{"formula": "ordered In0.5Al0.25Ga0.25Se", "sg": "P1, no. 1", "xc": "TM", "electron effective mass [m_e]": 0.18}
{"formula": "WMoAs2Br2", "sg": "P3m1", "case": "-1% biaxial strain in the (0001) plane", "xc": "r2SCAN+rVV10", "electron effective mass [m_e]": 0.47}